DFT results

| Formula | Theory | Remark | Hole barrier [eV] |
|---|---|---|---|
| largely disordered HfPt on top of a-HfO2, interfacial oxygen 2 nm⁻² | r²SCAN with HSE06 band edges | a learned potential made the glass; doubtful | 4.391 |
| largely disordered YZr on top of a-ZrO2, interfacial oxygen 4.5 nm⁻² | r²SCAN with HSE06 band edges | a learned potential made the glass; doubtful | 4.321 |